DFT results

Calculations on the Sr-Zn-Al compound Sr2Zn3Al5 (space group P-4m2) (+3% biaxial strain in the (110) plane, other dimensions held) with PBEsol+D3(BJ) (remark: doubtful) yield a density of states within about 0.2 eV of the Fermi level of 0.378 states/eV per atom. With MACE-MPA-0 (machine-learned potential), we obtain for MgGaSiN3 (space group Cc) an energy of formation of -1.0 eV per atom.